Calculated properties

According to r2SCAN, the point defect Te_O in alpha-Al2O3 (space group #167) (spin magnetic moments of 1 and 0 μB in charge states +5 and +4, respectively, metastable in charge state +4) (remark: it has rearranged away from the named sites; an unsure charge correction; such energies were too low in their lab check) has a vertical PL energy, conduction band electron captured by the defect at q = +5 of 4.66 eV and a vertical photoionization energy for hole emission from charge state +5 of 2.49 eV. According to r²SCAN+rVV10, polar orthorhombic (Pca2_1) HfO2, Al on 3.12% of cation sites, Y on 3.12% of cation sites, compensating O vacancies on 1.56% of O sites (at zero stress, one Hf30AlYO63 SQS realization, spatially uniform switching, roles of polar and spacer layers exchanged) has a mean anion travel with respect to the cation sublattice of 0.520 Å and an effective charge of an anion over its travel of -1.93 e. According to r2SCAN, a Zn atom (bonded to 4 O; to 5 O without the defect; 2.53 Å from the defect) at an O vacancy (charge +2; the missing O was bonded to 1 In, 1 Ga and 2 Zn; nearest metals Ga at 2.0 Å, Zn at 2.1 Å, Zn at 2.5 Å, In at 2.7 Å and Ga at 3.5 Å) in amorphous indium gallium zinc oxide with an atomic ratio of In:Ga:Zn = 1:3:2 (remark: such values missed their lab check; a learned potential made the glass; includes a lasting rearrangement of the glass) has a ⁶⁷Zn quadrupole coupling C_Q (eQV_zz/h) of -18.7 MHz and an EFG asymmetry parameter η of 0.59. At the r2SCAN level, a free-standing [0001] NW (diameter 0.44 nm) of Ti (space group #194) (4 atoms in one repeat length) shows a proportion of bulk bonds up to 3.45 Å long missing from the unrelaxed as-cut structure of 62 % and an undercoordinated atom fraction (as cut, before relaxation) of 100 %. At the HSE06 level, an O vacancy with one H 2.3 Å away (charge 0; as H on metal; the missing O was bonded to 4 In; the metals nearest to the vacant site are In at 1.9 Å, In at 2.3 Å, In at 2.6 Å, In at 2.8 Å and In at 3.5 Å) in amorphous indium gallium zinc oxide with an atomic ratio of In:Ga:Zn = 2:1:1 (remark: not checked against measurements; a learned potential made the glass) shows an E(q) − [E(q+1) + E(q−1)]/2 (positive means charge state q is never stable) of 1.07 eV. At the HSE06 level, the point defect Cr_B in cubic BN (charge 0, spin 3/2, about C2v symmetry, nucleus: B with 4 N at 1.49 to 1.58 Å, 2.64 Å from the atom with the most spin, mean of 2 alike) (remark: in a test radical the isotropic part was over 25% off the all-electron value) shows a ¹¹B Fermi contact term A_iso of 2.41 MHz and a ¹¹B anisotropic hyperfine constant b (A∥ = a + 2b) of 1.23 MHz. At the HSE06 level, C on O's site with added H near the interface of amorphous Al2O3 on amorphous In3GaZn2O8 (2.3 Å into the amorphous In3GaZn2O8 from interface 1) (remark: one site in one model; the passivant doesn't stay bonded at the defect) shows a total spin magnetization in charge state +5 of 0.00 Bohr magnetons. At the ωB97M-V/SMD//B3LYP-D4 level, the intermediate in the aqueous cleavage of the Si-O bond of Si(OH)2-O in the ring Si(OH)2O(SiH2O)2 (a cluster model of strained SiO2) by HO2⁻ (keeping its O-O bond) (3 further explicit waters, etchant at 1 mol/L, associative path; at this point: adduct) shows a Si–O(leaving group) Wiberg bond index of 0.55, a net atomic charge of the silicon centre from intrinsic atomic orbitals of 1.85 e and a partial charge on the leaving oxygen from intrinsic atomic orbital analysis of -1.04 e.